Relaxed structures from a DFT study of the reaction Ta-N-H* + TiCl4 → Ta-N-TiCl3* + HCl (next cycle's ligand exchange; following N-H* + TaCl5 → N-TaCl4* + HCl and then N-TaCl4* + NH3 → N-TaCl3(NH2)* + HCl and then N-TaCl3(NH2)* + NH3 → N-TaCl2(NH2)2* + HCl and then N-TaCl2(NH2)2* + NH3 → N-TaCl(NH2)3* + HCl and then N-TaCl(NH2)3* + NH3 → N-Ta(NH2)4* + HCl; the grafted Ta is bonded to one NH of the surface) on β-Si3N4(0001) with 6.0 NH2 and 6.0 NH per nm²

They can include metastable forms, forms that only their symmetry keeps from distorting, and reference structures, such as a clean host or a free molecule. Many lattices were held, and may come from another functional. Learned potentials proposed many of the starting structures, and made any amorphous part.

A slab (4 Cl, 52 H, 73 N, 45 Si, 1 Ta and 1 Ti atoms), relaxed in r2SCAN+rVV10 with the first 60 atoms held:
176
Lattice="13.1581 0 0 -6.5791 11.3953 0 0 0 27.5" pbc="T T F"
H 10.907 0.976 6
H 6.859 1.361 6
H 1.971 1.461 6
H 4.328 4.775 6
H 0.28 5.159 6
H 8.55 5.26 6
H -2.251 8.573 6
H 6.859 8.958 6
H 1.971 9.058 6
H 4.546 1.866 6.36
H -0.657 2.727 6.36
H 9.268 3.005 6.359
H -2.033 5.664 6.36
H 5.922 6.525 6.36
H 2.69 6.803 6.359
H 4.546 9.463 6.36
H -0.657 10.323 6.36
H -3.89 10.602 6.359
N 8.772 0 7.197
Si 10.487 0.212 7.197
Si 7.731 1.378 7.197
Si 1.52 2.207 7.197
N -0.203 2.392 7.197
N 4.609 2.426 7.197
N 8.752 2.779 7.197
N 2.193 3.798 7.197
Si 3.908 4.011 7.197
Si 1.152 5.177 7.197
Si 8.099 6.006 7.197
N -1.97 6.225 7.197
N 6.376 6.19 7.197
N 2.173 6.577 7.197
N -4.386 7.597 7.197
Si -2.672 7.809 7.197
Si 7.731 8.975 7.197
Si 1.52 9.804 7.197
N -0.203 9.989 7.197
N 4.609 10.023 7.197
N -4.406 10.375 7.197
N 4.386 0 8.649
N 10.985 1.02 8.649
N 1.97 1.372 8.649
N 6.782 1.406 8.649
Si 5.059 1.591 8.649
Si -1.152 2.42 8.649
Si 9.251 3.586 8.649
N -2.193 3.798 8.649
N 4.406 4.818 8.649
N 0.203 5.205 8.649
N 8.549 5.171 8.649
Si -1.52 5.39 8.649
Si 5.427 6.218 8.649
Si 2.672 7.384 8.649
N 4.386 7.597 8.649
N -2.173 8.617 8.649
N 1.97 8.969 8.649
N 6.782 9.003 8.649
Si 5.059 9.188 8.649
Si -1.152 10.017 8.649
Si -3.908 11.183 8.649
Si 10.491 0.201 10.1
Si 7.739 1.39 10.101
Si 1.506 2.208 10.102
N -0.218 2.393 10.093
N 4.617 2.414 10.095
N 8.761 2.792 10.094
N 2.192 3.799 10.13
Si 3.912 3.999 10.101
Si 1.157 5.188 10.101
Si 8.086 6.007 10.103
N -1.962 6.211 10.095
N 6.359 6.191 10.096
N 2.182 6.59 10.096
N -4.385 7.598 10.129
Si -2.663 7.797 10.102
Si 7.739 8.986 10.101
Si 1.505 9.803 10.101
N -0.218 9.988 10.094
N 4.614 10.008 10.095
N -4.4 10.389 10.094
N 2.192 11.393 10.127
N 10.988 1.004 11.549
N 4.386 0.003 11.644
N 1.955 1.376 11.554
N 6.796 1.421 11.553
Si 5.078 1.589 11.556
Si -1.163 2.406 11.553
Si 9.244 3.604 11.557
N -2.192 3.797 11.65
N 4.406 4.803 11.556
N 0.214 5.224 11.555
N 8.53 5.177 11.556
Si -1.508 5.386 11.559
Si 5.418 6.204 11.558
Si 2.667 7.396 11.555
N -2.166 8.602 11.554
N 1.948 8.969 11.562
N 6.793 9.012 11.554
Si 5.075 9.183 11.554
Si -1.165 10.009 11.553
Si -3.911 11.199 11.556
N 4.385 7.595 11.658
N -0.155 2.399 12.932
N 4.58 2.453 12.943
N 8.744 2.736 12.939
N 6.422 6.212 12.94
N -2.025 6.251 12.939
N -0.158 10.039 12.935
N 4.568 10.061 12.931
N -4.403 10.322 12.936
Si 10.478 0.239 13.017
Si 7.72 1.372 13.019
Si 1.541 2.2 13.021
Si 3.903 4.017 13.019
Si 1.136 5.142 13.019
Si 8.119 6.003 13.026
N 2.178 6.517 12.954
Si -2.685 7.828 13.017
Si 7.727 8.959 13.013
Si 1.534 9.838 13.008
N 8.776 0.011 13.153
N 2.196 3.793 13.172
N 8.768 7.596 13.175
H 4.174 1.82 13.634
H 9.494 2.697 13.629
H -0.523 3.043 13.631
H -2.474 5.621 13.607
H 2.979 6.377 13.58
H 6.07 6.867 13.637
H -3.646 10.266 13.621
H -0.489 10.736 13.607
H 4.252 9.438 13.668
H 1.866 7.915 14.115
N 10.889 1.13 14.431
N 6.748 1.26 14.438
N 2.11 1.382 14.426
N 4.322 4.938 14.422
N 0.161 5.088 14.424
N 8.69 5.185 14.427
N -2.233 8.748 14.406
N 1.961 8.909 14.424
N 6.73 8.934 14.441
H -1.243 8.969 14.431
H 1.823 0.425 14.577
H 11.861 1.3 14.646
H 8.391 4.238 14.606
H 5.304 5.126 14.579
H -0.657 5.658 14.576
H 6.201 9.787 14.587
H 6.108 2.009 14.658
H 10.356 0.847 15.245
H 7.268 0.944 15.25
H 0.406 4.519 15.22
H 2.1 1.916 15.284
H 3.872 4.622 15.272
H 8.771 5.728 15.276
H -2.516 8.307 15.276
H 7.284 8.735 15.268
H 1.046 6.51 15.709
H 4.818 8.489 15.666
Ta 2.239 8.966 16.34
N 4.183 8.644 16.447
N 1.548 6.925 16.5
H -0.551 9.042 16.461
H 2.283 6.275 16.761
N 2.266 10.912 16.825
Cl -1.575 6.479 16.989
N 0.202 9.057 17.143
H 3.137 11.352 17.102
H 8.087 0.02 17.269
H 4.678 8.49 17.319
H -0.022 9.775 17.824
Ti 0.248 7.162 18.184
Cl 0.904 5.143 18.944
Cl 2.382 8.27 18.887
Cl -0.792 8.041 19.963

A slab (52 H, 73 N, 45 Si and 1 Ta atoms), relaxed in r2SCAN+rVV10 with the first 60 atoms held:
171
Lattice="13.1581 0 0 -6.5791 11.3953 0 0 0 27.5" pbc="T T F"
H 10.907 0.976 6
H 6.859 1.361 6
H 1.971 1.461 6
H 4.328 4.775 6
H 0.28 5.159 6
H 8.55 5.26 6
H -2.251 8.573 6
H 6.859 8.958 6
H 1.971 9.058 6
H 4.546 1.866 6.36
H -0.657 2.727 6.36
H 9.268 3.005 6.359
H -2.033 5.664 6.36
H 5.922 6.525 6.36
H 2.69 6.803 6.359
H 4.546 9.463 6.36
H -0.657 10.323 6.36
H -3.89 10.602 6.359
N 8.772 0 7.197
Si 10.487 0.212 7.197
Si 7.731 1.378 7.197
Si 1.52 2.207 7.197
N -0.203 2.392 7.197
N 4.609 2.426 7.197
N 8.752 2.779 7.197
N 2.193 3.798 7.197
Si 3.908 4.011 7.197
Si 1.152 5.177 7.197
Si 8.099 6.006 7.197
N -1.97 6.225 7.197
N 6.376 6.19 7.197
N 2.173 6.577 7.197
N -4.386 7.597 7.197
Si -2.672 7.809 7.197
Si 7.731 8.975 7.197
Si 1.52 9.804 7.197
N -0.203 9.989 7.197
N 4.609 10.023 7.197
N -4.406 10.375 7.197
N 4.386 0 8.649
N 10.985 1.02 8.649
N 1.97 1.372 8.649
N 6.782 1.406 8.649
Si 5.059 1.591 8.649
Si -1.152 2.42 8.649
Si 9.251 3.586 8.649
N -2.193 3.798 8.649
N 4.406 4.818 8.649
N 0.203 5.205 8.649
N 8.549 5.171 8.649
Si -1.52 5.39 8.649
Si 5.427 6.218 8.649
Si 2.672 7.384 8.649
N 4.386 7.597 8.649
N -2.173 8.617 8.649
N 1.97 8.969 8.649
N 6.782 9.003 8.649
Si 5.059 9.188 8.649
Si -1.152 10.017 8.649
Si -3.908 11.183 8.649
Si 10.492 0.2 10.101
Si 7.739 1.387 10.099
Si 1.505 2.208 10.102
N -0.219 2.392 10.095
N 4.615 2.413 10.094
N 8.761 2.79 10.093
N 2.192 3.799 10.132
Si 3.913 3.998 10.1
Si 1.158 5.19 10.101
Si 8.086 6.007 10.101
N -1.963 6.212 10.094
N 6.361 6.19 10.094
N 2.182 6.59 10.094
N -4.385 7.598 10.132
Si -2.664 7.798 10.102
Si 7.738 8.988 10.101
Si 1.505 9.801 10.108
N -0.219 9.988 10.094
N 4.617 10.009 10.096
N -4.4 10.39 10.094
N 2.193 11.392 10.128
N 6.794 1.42 11.548
N 4.383 0.002 11.643
N 10.99 1.002 11.554
N 1.952 1.377 11.556
Si 5.076 1.587 11.554
Si -1.162 2.406 11.558
Si 9.246 3.599 11.554
N -2.193 3.797 11.648
N 4.413 4.799 11.554
N 0.214 5.222 11.556
N 8.534 5.174 11.553
Si -1.507 5.384 11.555
Si 5.418 6.204 11.554
Si 2.667 7.401 11.555
N -2.166 8.6 11.557
N 1.943 8.968 11.568
N 6.794 9.015 11.555
Si 5.074 9.183 11.557
Si -1.163 10.01 11.555
Si -3.913 11.2 11.555
N 4.387 7.595 11.654
N -0.157 2.415 12.939
N 4.574 2.452 12.939
N 8.749 2.726 12.935
N -2.025 6.247 12.938
N 6.425 6.214 12.935
N 2.197 6.503 12.939
N -0.165 10.035 12.937
N 4.561 10.053 12.937
N -4.407 10.323 12.938
Si 10.469 0.23 13.015
Si 7.72 1.362 13.011
Si 1.538 2.205 13.021
Si 3.903 4.018 13.015
Si 1.145 5.149 13.015
Si 8.12 6.006 13.014
Si -2.681 7.827 13.019
Si 7.725 8.96 13.015
Si 1.528 9.811 13.043
N 8.769 0.001 13.16
N 2.199 3.794 13.178
N -4.386 7.596 13.18
H 4.17 1.819 13.631
H 9.505 2.674 13.619
H -0.497 3.084 13.632
H -2.475 5.614 13.603
H 2.99 6.388 13.577
H 6.094 6.902 13.612
H 4.174 9.432 13.646
H -3.647 10.273 13.618
H -0.501 10.724 13.613
H 1.858 7.927 14.173
N 10.897 1.126 14.43
N 6.736 1.281 14.426
N 2.103 1.377 14.428
N 4.338 4.939 14.412
N 0.133 5.088 14.413
N 8.684 5.173 14.42
N -2.241 8.731 14.421
N 6.723 8.882 14.424
H -0.593 5.792 14.463
N 1.956 8.917 14.452
H -1.274 9.003 14.54
H 1.791 0.425 14.564
H 11.878 1.311 14.59
H 6.107 2.046 14.621
H 8.378 4.218 14.552
H 5.319 5.137 14.554
H 6.077 9.643 14.589
H 7.266 0.988 15.238
H 10.442 0.774 15.263
H 2.033 1.916 15.282
H 3.882 4.662 15.271
H 0.639 5.023 15.288
H 8.632 5.706 15.278
H -2.655 8.428 15.292
H 7.228 8.652 15.271
H 4.466 8.089 15.363
H 0.024 7.601 15.764
N 4.058 8.45 16.217
Ta 2.171 9.079 16.452
N 0.539 7.927 16.572
N 1.802 10.992 16.836
H 4.645 8.224 17.008
H 0.862 11.316 17.028
H 9.047 0.281 17.171
H 0.278 7.421 17.406
N 2.529 8.597 18.407
H 2.916 7.735 18.77
H 2.095 9.102 19.17

A slab (3 Cl, 51 H, 73 N, 45 Si, 1 Ta and 1 Ti atoms), relaxed in r2SCAN+rVV10 with the first 60 atoms held:
174
Lattice="13.1581 0 0 -6.5791 11.3953 0 0 0 27.5" pbc="T T F"
H 10.907 0.976 6
H 6.859 1.361 6
H 1.971 1.461 6
H 4.328 4.775 6
H 0.28 5.159 6
H 8.55 5.26 6
H -2.251 8.573 6
H 6.859 8.958 6
H 1.971 9.058 6
H 4.546 1.866 6.36
H -0.657 2.727 6.36
H 9.268 3.005 6.359
H -2.033 5.664 6.36
H 5.922 6.525 6.36
H 2.69 6.803 6.359
H 4.546 9.463 6.36
H -0.657 10.323 6.36
H -3.89 10.602 6.359
N 8.772 0 7.197
Si 10.487 0.212 7.197
Si 7.731 1.378 7.197
Si 1.52 2.207 7.197
N -0.203 2.392 7.197
N 4.609 2.426 7.197
N 8.752 2.779 7.197
N 2.193 3.798 7.197
Si 3.908 4.011 7.197
Si 1.152 5.177 7.197
Si 8.099 6.006 7.197
N -1.97 6.225 7.197
N 6.376 6.19 7.197
N 2.173 6.577 7.197
N -4.386 7.597 7.197
Si -2.672 7.809 7.197
Si 7.731 8.975 7.197
Si 1.52 9.804 7.197
N -0.203 9.989 7.197
N 4.609 10.023 7.197
N -4.406 10.375 7.197
N 4.386 0 8.649
N 10.985 1.02 8.649
N 1.97 1.372 8.649
N 6.782 1.406 8.649
Si 5.059 1.591 8.649
Si -1.152 2.42 8.649
Si 9.251 3.586 8.649
N -2.193 3.798 8.649
N 4.406 4.818 8.649
N 0.203 5.205 8.649
N 8.549 5.171 8.649
Si -1.52 5.39 8.649
Si 5.427 6.218 8.649
Si 2.672 7.384 8.649
N 4.386 7.597 8.649
N -2.173 8.617 8.649
N 1.97 8.969 8.649
N 6.782 9.003 8.649
Si 5.059 9.188 8.649
Si -1.152 10.017 8.649
Si -3.908 11.183 8.649
Si 10.493 0.201 10.104
Si 7.737 1.388 10.103
Si 1.504 2.208 10.103
N -0.222 2.389 10.097
N 4.619 2.415 10.095
N 8.761 2.79 10.095
N 2.191 3.798 10.124
Si 3.912 3.998 10.101
Si 1.159 5.189 10.1
Si 8.088 6.01 10.1
N -1.962 6.212 10.094
N 6.362 6.189 10.093
N 2.184 6.591 10.096
N -4.384 7.599 10.127
Si -2.664 7.797 10.101
Si 7.74 8.988 10.101
Si 1.503 9.804 10.099
N -0.22 9.991 10.093
N 4.617 10.009 10.096
N -4.401 10.392 10.096
N 2.193 11.392 10.132
Si 9.248 3.609 11.548
Si -1.176 10.015 11.547
N 4.378 0.008 11.643
N 10.985 0.998 11.563
N 1.947 1.379 11.557
N 6.798 1.417 11.557
Si 5.078 1.592 11.559
Si -1.164 2.404 11.562
N 4.407 4.802 11.554
N 0.219 5.23 11.553
N 8.541 5.183 11.551
Si -1.501 5.388 11.556
Si 5.421 6.198 11.555
Si 2.674 7.399 11.553
N 4.391 7.592 11.647
N -2.168 8.603 11.554
N 1.942 8.969 11.559
N 6.799 9.01 11.556
Si 5.082 9.177 11.55
Si -3.92 11.204 11.559
N -2.191 3.799 11.651
N -0.161 2.42 12.948
N 4.581 2.458 12.945
N 8.729 2.74 12.927
N 6.425 6.2 12.937
N -2.015 6.256 12.934
N -0.175 10.046 12.928
N 4.563 10.045 12.925
N -4.415 10.327 12.94
Si 10.472 0.215 13.028
Si 7.713 1.373 13.032
Si 1.54 2.213 13.024
Si 3.902 4.022 13.021
Si 1.143 5.159 13.019
Si 8.121 6.007 13.018
N 2.193 6.529 12.958
Si -2.679 7.827 13.018
Si 7.725 8.958 13.024
Si 1.511 9.835 12.999
N 8.767 0.007 13.178
N 2.197 3.803 13.153
N -4.381 7.595 13.177
H 4.168 1.828 13.635
H -0.472 3.141 13.604
H -2.397 5.62 13.633
H 3.003 6.366 13.57
H 6.078 6.867 13.628
H -3.669 10.3 13.636
H -0.512 10.736 13.602
H 9.359 2.906 13.703
H 4.31 9.417 13.683
H 1.907 7.894 14.111
N 2.114 1.405 14.434
N 4.304 4.943 14.425
N 0.145 5.059 14.405
N 8.667 5.176 14.437
N -2.232 8.729 14.423
N 1.916 8.9 14.407
N 6.733 8.863 14.431
N 11.006 0.901 14.522
N 6.76 1.291 14.452
H 11.921 1.338 14.496
H -1.252 8.963 14.522
H 1.787 0.464 14.608
H 5.28 5.128 14.61
H -0.542 5.769 14.607
H 6.074 1.996 14.674
H 8.202 4.312 14.681
H 6.099 9.614 14.66
H 10.36 1.473 15.049
H 7.162 0.828 15.26
H 2.082 1.968 15.277
H 0.581 4.718 15.254
H 3.801 4.675 15.265
H 8.762 5.766 15.254
H -2.632 8.39 15.289
H 7.204 8.528 15.261
H 4.34 10.629 15.772
Ta 2.234 9.128 16.289
N 4.049 9.882 16.421
H -0.39 8.186 16.614
H 3.573 6.864 16.919
N 2.681 7.338 17.034
N 1.451 10.86 16.988
H 8.617 0.252 17.234
N 0.409 8.35 17.221
H 4.608 9.934 17.265
Cl 2.102 4.416 17.361
Cl -0.96 5.727 17.405
H 0.538 10.975 17.408
Ti 1.189 6.473 17.848
H 0.055 8.83 18.044
Cl 1.378 6.81 20.016

A slab (3 Cl, 51 H, 73 N, 45 Si, 1 Ta and 1 Ti atoms), relaxed in r2SCAN+rVV10 with the first 60 atoms held:
174
Lattice="13.1581 0 0 -6.5791 11.3953 0 0 0 27.5" pbc="T T F"
H 10.907 0.976 6
H 6.859 1.361 6
H 1.971 1.461 6
H 4.328 4.775 6
H 0.28 5.159 6
H 8.55 5.26 6
H -2.251 8.573 6
H 6.859 8.958 6
H 1.971 9.058 6
H 4.546 1.866 6.36
H -0.657 2.727 6.36
H 9.268 3.005 6.359
H -2.033 5.664 6.36
H 5.922 6.525 6.36
H 2.69 6.803 6.359
H 4.546 9.463 6.36
H -0.657 10.323 6.36
H -3.89 10.602 6.359
N 8.772 0 7.197
Si 10.487 0.212 7.197
Si 7.731 1.378 7.197
Si 1.52 2.207 7.197
N -0.203 2.392 7.197
N 4.609 2.426 7.197
N 8.752 2.779 7.197
N 2.193 3.798 7.197
Si 3.908 4.011 7.197
Si 1.152 5.177 7.197
Si 8.099 6.006 7.197
N -1.97 6.225 7.197
N 6.376 6.19 7.197
N 2.173 6.577 7.197
N -4.386 7.597 7.197
Si -2.672 7.809 7.197
Si 7.731 8.975 7.197
Si 1.52 9.804 7.197
N -0.203 9.989 7.197
N 4.609 10.023 7.197
N -4.406 10.375 7.197
N 4.386 0 8.649
N 10.985 1.02 8.649
N 1.97 1.372 8.649
N 6.782 1.406 8.649
Si 5.059 1.591 8.649
Si -1.152 2.42 8.649
Si 9.251 3.586 8.649
N -2.193 3.798 8.649
N 4.406 4.818 8.649
N 0.203 5.205 8.649
N 8.549 5.171 8.649
Si -1.52 5.39 8.649
Si 5.427 6.218 8.649
Si 2.672 7.384 8.649
N 4.386 7.597 8.649
N -2.173 8.617 8.649
N 1.97 8.969 8.649
N 6.782 9.003 8.649
Si 5.059 9.188 8.649
Si -1.152 10.017 8.649
Si -3.908 11.183 8.649
Si 10.493 0.202 10.103
Si 7.739 1.392 10.103
Si 1.504 2.207 10.103
N -0.22 2.391 10.095
N 4.62 2.415 10.096
N 8.761 2.792 10.096
N 2.192 3.798 10.127
Si 3.912 3.998 10.101
Si 1.157 5.186 10.102
Si 8.087 6.006 10.104
N -1.962 6.212 10.094
N 6.36 6.191 10.095
N 2.184 6.588 10.094
N -4.385 7.597 10.13
Si -2.664 7.797 10.1
Si 7.74 8.986 10.1
Si 1.505 9.805 10.097
N -0.218 9.989 10.092
N 4.615 10.009 10.096
N -4.4 10.39 10.094
N 2.193 11.393 10.132
Si -1.17 10.012 11.547
N 4.384 0.006 11.642
N 10.988 1.002 11.557
N 1.952 1.377 11.556
N 6.799 1.419 11.559
Si 5.08 1.591 11.558
Si -1.163 2.408 11.559
Si 9.245 3.604 11.559
N -2.193 3.799 11.648
N 4.407 4.804 11.555
N 0.216 5.226 11.554
N 8.528 5.175 11.558
Si -1.506 5.387 11.559
Si 5.421 6.203 11.557
Si 2.672 7.394 11.55
N -2.168 8.605 11.551
N 1.947 8.966 11.554
N 6.795 9.012 11.554
Si 5.077 9.182 11.553
Si -3.913 11.202 11.555
N 4.388 7.595 11.655
N -0.159 2.412 12.94
N 4.579 2.454 12.945
N 8.749 2.728 12.94
N 6.424 6.211 12.941
N -2.019 6.258 12.934
N -0.163 10.046 12.927
N 4.566 10.057 12.929
N -4.401 10.323 12.936
Si 10.48 0.235 13.025
Si 7.723 1.368 13.027
Si 1.537 2.207 13.022
Si 3.9 4.018 13.015
Si 1.134 5.148 13.025
Si 8.121 6.002 13.03
N 2.186 6.518 12.952
Si -2.684 7.829 13.014
Si 7.731 8.96 13.01
Si 1.525 9.832 12.993
N 8.776 -0.001 13.177
N 2.197 3.797 13.162
N 8.769 7.596 13.177
H 4.161 1.823 13.631
H 9.499 2.696 13.632
H -0.495 3.093 13.624
H -2.418 5.626 13.63
H 2.99 6.37 13.572
H 6.065 6.854 13.644
H -3.644 10.268 13.621
H -0.488 10.748 13.596
H 4.278 9.434 13.676
H 1.819 7.864 14.078
N 10.899 1.124 14.436
N 6.745 1.261 14.443
N 2.111 1.393 14.43
N 4.317 4.934 14.426
N 0.138 5.057 14.411
N 8.683 5.185 14.431
N -2.231 8.754 14.403
N 1.921 8.865 14.391
N 6.735 8.948 14.442
H -1.242 8.98 14.417
H 1.821 0.435 14.571
H 11.868 1.351 14.608
H 6.088 2.002 14.642
H 8.398 4.236 14.619
H 5.301 5.101 14.594
H -0.561 5.762 14.592
H 6.233 9.82 14.583
H 10.419 0.826 15.275
H 7.246 0.958 15.271
H 2.037 1.93 15.286
H 3.858 4.596 15.264
H 0.569 4.745 15.273
H 8.816 5.725 15.274
H -2.501 8.299 15.269
H 7.301 8.751 15.262
H 4.86 8.657 15.654
Ta 2.244 8.926 16.281
N 4.219 8.958 16.387
H -0.526 8.921 16.496
H 2.775 6.353 16.956
Cl -1.701 6.476 16.959
N 2.05 7.062 16.963
N 0.241 8.815 17.154
H 4.743 9.08 17.246
N 2.203 10.736 17.166
H 3.045 11.272 17.331
H 1.454 11.107 17.734
Ti 0.406 6.767 17.839
Cl 0.823 4.521 17.923
H 0.02 9.391 17.96
Cl 0.515 7.385 19.967

A slab (3 Cl, 51 H, 73 N, 45 Si, 1 Ta and 1 Ti atoms), relaxed in r2SCAN+rVV10 with the first 60 atoms held:
174
Lattice="13.1581 0 0 -6.5791 11.3953 0 0 0 27.5" pbc="T T F"
H 10.907 0.976 6
H 6.859 1.361 6
H 1.971 1.461 6
H 4.328 4.775 6
H 0.28 5.159 6
H 8.55 5.26 6
H -2.251 8.573 6
H 6.859 8.958 6
H 1.971 9.058 6
H 4.546 1.866 6.36
H -0.657 2.727 6.36
H 9.268 3.005 6.359
H -2.033 5.664 6.36
H 5.922 6.525 6.36
H 2.69 6.803 6.359
H 4.546 9.463 6.36
H -0.657 10.323 6.36
H -3.89 10.602 6.359
N 8.772 0 7.197
Si 10.487 0.212 7.197
Si 7.731 1.378 7.197
Si 1.52 2.207 7.197
N -0.203 2.392 7.197
N 4.609 2.426 7.197
N 8.752 2.779 7.197
N 2.193 3.798 7.197
Si 3.908 4.011 7.197
Si 1.152 5.177 7.197
Si 8.099 6.006 7.197
N -1.97 6.225 7.197
N 6.376 6.19 7.197
N 2.173 6.577 7.197
N -4.386 7.597 7.197
Si -2.672 7.809 7.197
Si 7.731 8.975 7.197
Si 1.52 9.804 7.197
N -0.203 9.989 7.197
N 4.609 10.023 7.197
N -4.406 10.375 7.197
N 4.386 0 8.649
N 10.985 1.02 8.649
N 1.97 1.372 8.649
N 6.782 1.406 8.649
Si 5.059 1.591 8.649
Si -1.152 2.42 8.649
Si 9.251 3.586 8.649
N -2.193 3.798 8.649
N 4.406 4.818 8.649
N 0.203 5.205 8.649
N 8.549 5.171 8.649
Si -1.52 5.39 8.649
Si 5.427 6.218 8.649
Si 2.672 7.384 8.649
N 4.386 7.597 8.649
N -2.173 8.617 8.649
N 1.97 8.969 8.649
N 6.782 9.003 8.649
Si 5.059 9.188 8.649
Si -1.152 10.017 8.649
Si -3.908 11.183 8.649
Si 10.494 0.201 10.105
Si 7.738 1.386 10.101
Si 1.502 2.208 10.102
N -0.224 2.389 10.098
N 4.623 2.416 10.096
N 8.757 2.792 10.096
N 2.193 3.797 10.123
Si 3.913 3.998 10.102
Si 1.16 5.186 10.098
Si 8.086 6.006 10.102
N -1.965 6.211 10.093
N 6.36 6.19 10.096
N 2.184 6.589 10.094
N 8.771 7.596 10.128
Si -2.667 7.797 10.101
Si 7.739 8.985 10.099
Si 1.51 9.805 10.098
N -0.217 9.991 10.096
N 4.62 10.01 10.097
N -4.401 10.388 10.093
N 2.195 11.394 10.127
N 0.213 5.215 11.544
Si -1.176 10.013 11.544
Si -3.915 11.205 11.549
N 4.379 0.007 11.638
N 10.982 0.999 11.565
N 1.944 1.375 11.554
N 6.799 1.404 11.553
Si 5.081 1.59 11.558
Si -1.167 2.402 11.563
Si 9.24 3.602 11.556
N 4.407 4.805 11.557
N 8.532 5.179 11.558
Si -1.505 5.38 11.551
Si 5.42 6.203 11.559
Si 2.67 7.399 11.552
N -2.181 8.606 11.555
N 1.962 8.976 11.551
N 6.799 9.009 11.555
Si 5.078 9.182 11.556
N 10.96 3.794 11.654
N 4.389 7.594 11.657
N -0.165 2.414 12.949
N 4.568 2.456 12.938
N 8.726 2.728 12.936
N 6.425 6.211 12.945
N -2.006 6.254 12.928
N 2.17 6.515 12.94
N -0.164 10.016 12.914
N 4.581 10.058 12.933
N -4.4 10.325 12.931
Si 10.476 0.222 13.039
Si 7.72 1.35 13.029
Si 1.534 2.204 13.022
Si 3.89 4.021 13.015
Si 1.13 5.144 13.014
Si 8.123 6.006 13.028
Si -2.674 7.817 13.018
Si 7.737 8.96 13.009
Si 1.522 9.806 13.011
N 2.19 3.794 13.148
N -4.379 7.599 13.181
N 2.191 11.378 13.177
H 4.158 1.831 13.633
H -0.465 3.147 13.6
H -2.379 5.623 13.637
H 2.954 6.406 13.588
H 6.073 6.865 13.643
H -3.676 10.354 13.646
H 9.429 2.795 13.666
H 4.333 9.442 13.703
H -0.692 10.127 13.771
H 1.691 7.878 14.159
N 2.111 1.398 14.437
N 4.306 4.917 14.446
N 0.126 5.035 14.397
N 8.683 5.184 14.438
N 1.873 8.866 14.415
N 6.752 8.937 14.437
N 10.949 0.981 14.509
N 6.853 1.456 14.521
H 11.812 1.506 14.545
N -2.185 8.665 14.459
H 1.743 0.477 14.63
H 6.272 2.288 14.57
H 5.295 5.084 14.593
H -0.518 5.783 14.606
H 6.193 9.773 14.56
H 6.243 0.674 14.735
H 8.305 4.272 14.653
H -1.236 8.482 14.77
H 10.243 1.34 15.136
H 0.605 4.742 15.243
H -2.802 8.474 15.24
H 2.079 1.98 15.269
H 3.885 4.504 15.277
H 8.754 5.753 15.271
H 7.301 8.758 15.272
H 3.376 6.554 15.814
H 7.899 0.127 15.936
H 4.542 10.693 16.052
H 5.049 9.094 16.186
Ta 2.439 9.113 16.266
N 4.281 9.743 16.314
N 2.866 7.128 16.494
N 1.497 10.82 16.66
Cl 2.049 4.204 17.145
Cl -0.458 6.525 17.358
H 1.109 11.158 17.531
Ti 1.786 6.412 17.815
N 1.597 8.511 18.18
H 0.66 8.837 18.385
H 2.198 8.773 18.958
Cl 2.752 6.186 19.825
